Crystal	Space group	Case	Method	Work function [eV]	lab value
rhombohedral LaNi$_{2}$Si(11$\bar{2}$0) surface	R$\bar{3}$m, #166	8.0 Å thin film	LDA	3.9	-
TiRh	R-3m	(11-20) surface, 8.8 Å film	vdW-DF-cx	4.0	-
Ag (silver)	-	(111)-oriented film, ~9 Å thick	PBEsol	4.7	-
tetragonal V$_{2}$MnCo(110) surface	P4/mmm, #123	8.1 Å thin film	PBEsol	4.7	-
hcp rhodium(0001) surface	-	6.6 Å thin film	LDA	5.7	Rh (Fm-3m): work function 4.65 eV
MnP-type tungsten phosphide(100) surface	Pnma, #62	5.7 Å thin film	PBE	5.0	-
hcp nickel(10$\bar{1}$0) surface	-	8.6 Å thin film	PBE	4.9	Ni (Fm-3m): work function 5.35 eV
orthorhombic ordered Ta$_{0.25}$Nb$_{0.75}$O$_{2}$(100) surface	Cmmm, #65	6.9 Å thin film	PBEsol	4.0	-